We ran r²SCAN on TiVIn$_{2}$ (P4/mmm) and found that its Re(ε) at 633 nm is 7.5 and its absorptive part ε$_{2}$ of the complex permittivity for 633 nm light is 22. We ran r²SCAN on La2Rh2In (P4/mbm) and found that its Re(ε) at 633 nm is -2.9 and its absorptive part ε$_{2}$ of the complex permittivity for 633 nm light is 20. When Mg4RhPt2Au (R-3m) is calculated with r²SCAN, the Re(ε) at 633 nm is -9.1 and the absorptive part ε$_{2}$ of the complex permittivity for 633 nm light is 15. When Ba$_{3}$In (P6$_{3}$/mmc) is calculated with r²SCAN, the Re(ε) at 633 nm is -1.8 and the absorptive part ε$_{2}$ of the complex permittivity for 633 nm light is 11. When TiNiIrPt (Pmmm) is calculated with r²SCAN, the Re(ε) at 633 nm is 19 and the absorptive part ε$_{2}$ of the complex permittivity for 633 nm light is 50. When Nb$_{3}$Ir$_{4}$Zn (P4/mmm) is calculated with r²SCAN, the Re(ε) at 633 nm is 11 and the absorptive part ε$_{2}$ of the complex permittivity for 633 nm light is 26. We ran r²SCAN on Sc2Ga3Si2 (C2/m) and found that its Re(ε) at 633 nm is 0.81 and its absorptive part ε$_{2}$ of the complex permittivity for 633 nm light is 31. When Pd8Ga2P (P4/mmm) is calculated with r²SCAN, the Re(ε) at 633 nm is -8.1 and the absorptive part ε$_{2}$ of the complex permittivity for 633 nm light is 30. We ran r²SCAN on Y$_{2}$NiPt$_{3}$In$_{2}$ (P3m1) and found that its Re(ε) at 633 nm is -6.6 and its absorptive part ε$_{2}$ of the complex permittivity for 633 nm light is 14. When Sc$_{3}$Pd$_{2}$Zn (P4/mmm) is calculated with r²SCAN, the Re(ε) at 633 nm is -5.6 and the absorptive part ε$_{2}$ of the complex permittivity for 633 nm light is 8.4. We ran r²SCAN on Heusler CeAu2In and found that its Re(ε) at 633 nm is -7.7 and its absorptive part ε$_{2}$ of the complex permittivity for 633 nm light is 10. We ran r²SCAN on FeGaAl (Pmmm) and found that its Re(ε) at 633 nm is 3.9 and its absorptive part ε$_{2}$ of the complex permittivity for 633 nm light is 19. When Ca$_{2}$RhCu$_{2}$ (Immm) is calculated with r²SCAN, the Re(ε) at 633 nm is -3.4 and the absorptive part ε$_{2}$ of the complex permittivity for 633 nm light is 15. When Ba$_{3}$Pt$_{8}$Zn (R3m) is calculated with r²SCAN, the Re(ε) at 633 nm is 1.4 and the absorptive part ε$_{2}$ of the complex permittivity for 633 nm light is 26. When HoOs$_{2}$ (P6$_{3}$/mmc) is calculated with r²SCAN, the Re(ε) at 633 nm is -1.8 and the absorptive part ε$_{2}$ of the complex permittivity for 633 nm light is 36. We ran r²SCAN on CrMnIr2 (P4/mmm) and found that its Re(ε) at 633 nm is 12 and its absorptive part ε$_{2}$ of the complex permittivity for 633 nm light is 36.